Calculated properties

With r2SCAN+U, we obtain for MnCrTiP₃O₁₂ (#161) a F_vib including zero-point energy at 50 K of 92 meV per atom, a F_vib including zero-point energy at 100 K of 91 meV per atom, a F_vib including zero-point energy at 200 K of 84 meV per atom, a F_vib including zero-point energy at 298 K of 71 meV per atom, a F_vib including zero-point energy at 600 K of -1 meV per atom and a F_vib including zero-point energy at 1000 K of -147 meV per atom. With r2SCAN, we obtain for Ga₂ZnO₄ (#74) (at T = 300 K) a third-order force as a percentage of the second-order force for classical thermal displacements of 16, a 4ph percentage of the scattering rate of heat-carrying modes of 6 and an off-diagonal contribution to lattice thermal conductivity in percent of 2. Calculations on Ni₄Ge₃Si (#11) with r2SCAN yield a mean linear thermal expansivity at 100 K of 6.6 10⁻⁶/K, a mean linear thermal expansivity at 200 K of 10.5 10⁻⁶/K, a mean linear thermal expansivity at 300 K of 11.7 10⁻⁶/K, a mean linear thermal expansivity at 400 K of 12.1 10⁻⁶/K, a mean linear thermal expansivity at 500 K of 12.4 10⁻⁶/K and a mean linear thermal expansivity at 700 K of 12.7 10⁻⁶/K. Calculations on BiSr₄PO (#107) (at T = 300 K) with r2SCAN+rVV10 yield a phonon thermal conductivity in the a direction inside one 100 nm grain of 1.3 W/(m K), a lattice thermal conductivity along the b axis within a single 100 nm grain of 1.3 W/(m K) and an intragranular κ_lat along the c axis (grain size 100 nm) of 0.79 W/(m K). Calculations on Cu₄EuP₃ (#123) with r2SCAN yield a distance between nearest phosphorus atoms of 2.27 Å, a nearest-neighbour bond length d(Cu–P) of 2.38 Å and a nearest-neighbour bond length d(Eu–P) of 3.05 Å. With r2SCAN+rVV10, we obtain for CaSrTe₂ (#166) a mean phonon frequency ⟨ω⟩ for Sr atoms of 109 cm⁻¹, a mean phonon frequency ⟨ω⟩ for Ca atoms of 155 cm⁻¹ and a mean phonon frequency ⟨ω⟩ for Te atoms of 92 cm⁻¹. With HSE06+SOC, we obtain for p-type carriers in U₂BaO₇ (#141) (remark: The holes are so heavy that they may hop rather than move in bands, which the calculation assumes) a thermopower S with 1e+18 carriers/cm³ at 300 K of 800 uV/K, a thermopower S with 1e+19 carriers/cm³ at 300 K of 602 uV/K, a thermopower S with 1e+20 carriers/cm³ at 300 K of 404 uV/K and a thermopower S with 1e+21 carriers/cm³ at 300 K of 206 uV/K. With r2SCAN, we obtain for Na3LaNd2Te6 (C2/m) an rms deviation of neodymium atoms from their equilibrium positions along one axis at 0 K of 3.9 pm and an rms deviation of neodymium atoms from their equilibrium positions along one axis at 300 K of 11.0 pm. Calculations on Sb₃O₄F (#14) with r2SCAN yield a F_vib including zero-point energy at 50 K of 55 meV per atom, a F_vib including zero-point energy at 100 K of 51 meV per atom, a F_vib including zero-point energy at 200 K of 36 meV per atom, a F_vib including zero-point energy at 298 K of 13 meV per atom, a F_vib including zero-point energy at 600 K of -96 meV per atom and a F_vib including zero-point energy at 1000 K of -298 meV per atom. With r2SCAN+SOC, we obtain for HgGa2Se2 (R-3m) a S (undoped, 900 K) of -164 uV/K. Calculations on Zn₂MoO₇Se (#4) with r2SCAN yield a mean phonon frequency ⟨ω⟩ for Zn atoms of 173 cm⁻¹, a mean phonon frequency ⟨ω⟩ for Mo atoms of 294 cm⁻¹, a mean phonon frequency ⟨ω⟩ for Se atoms of 253 cm⁻¹ and a mean phonon frequency ⟨ω⟩ for O atoms of 436 cm⁻¹. With r2SCAN+SOC, we obtain for electrons as charge carriers in CuMgLaP₂ (#156) (remark: The undoped crystal's own electrons and holes change the coefficient by 10 μV/K or more up to 10¹⁸ per cm³ at 600 K and up to 10¹⁹ at 900 K, and the second set's often at heavier doping and lower temperature too. Those values hang on the gap, and on giving electrons and holes the same relaxation time. r2SCAN usually makes a gap too narrow. HSE06 gives these bands a gap of 1.03 eV) a thermopower S with 1e+18 carriers/cm³ at 600 K of -632 uV/K, a thermopower S with 1e+19 carriers/cm³ at 600 K of -456 uV/K, a thermopower S with 1e+20 carriers/cm³ at 600 K of -265 uV/K and a thermopower S with 1e+21 carriers/cm³ at 600 K of -114 uV/K.